Simulation summary

[M06-SX] Al6As3In2Sb5 (space group P3m1): theoretical bandgap energy = 0.47 eV
[DFT-HSE06] C5Mo6 (space group C2/m): theoretical bandgap energy = 0.00 eV
[DFT-HSE06] AuCrZr2 (space group P4/mmm): theoretical bandgap energy = 0.00 eV
[DFT-PBEsol] Au2In2Mg2Sr (space group R-3m): theoretical bandgap energy = 0.00 eV
[HSE12] Cu3NiPd (space group C2/c), same cell size and shape as PdAuCu3: theoretical bandgap energy = 0.00 eV
[DD-r2SCANH] C6Cl2N2S4 (space group P21/c), at 2 GPa: theoretical bandgap energy = 1.36 eV
[rev-vdW-DF2] He (space group P6_3/mmc): theoretical bandgap energy = 17.68 eV
[DFT-HSE06] Al5AsGa2P6 (space group R3m), at 2 gigapascals: theoretical bandgap energy = 2.00 eV
[DFT-HSE06] Hg4Se4TeZn (space group Imm2), -2% (001) biaxial strain: theoretical bandgap energy = 0.00 eV
[r2SCAN+D3(BJ)] PtV2S6 (space group C2/m), -2% uniaxial strain along [010]: theoretical bandgap energy = 0.00 eV
[DFT-r2SCAN] Cs2RbRhO6 (space group Fm-3m), +2% biaxial strain in the (001) plane: theoretical bandgap energy = 0.00 eV
[HSE12s] Al4CoCu (space group C2/m): theoretical bandgap energy = 0.00 eV